Calculated properties

rhombohedral MgGa$_{2}$Se$_{2}$S$_{2}$ (R$\bar{3}$m), Se on the S site ($\mathrm{Se_{S}}$) / r2SCAN+rVV10 with HSE06 band edges / unpaired electrons (charge +1) 1 / unpaired electrons (charge 0) 0.00
CaFe3O5 (Cmcm), (001) surface, ending in half a plane of Fe over O / r2SCAN+U / tensile surface stress averaged over directions 0.9 N/m